LAK predicts that O vacancy (V_O) in an MIM stack of monoclinic HfO2(010) with TiN(001) electrodes, 3.7 more O atoms/nm² (2.0 angstrom from the electrode's outer atomic plane at interface no. 1, bonding partners 2 Hf and 1 Ti, 9.4×10¹³ per square centimetre) (remark: one site in one model; only metastable here; includes a wider rearrangement of the stack; not checked against measurements) has a formation energy at the Fermi energy of the electrode, using the O2 molecule as the chemical potential reference of 6.33 eV, a gettering energy of this site's O into the electrode on an inner N site, the N moving towards the interface or into it (negative if exothermic) of 7.60 eV, an oxygen scavenging energy of this site, with the O filling an existing N vacancy of the electrode (negative = favorable) of 2.14 eV and a ΔE for O transfer from this site to the nearest interface (negative = exothermic) of 4.05 eV.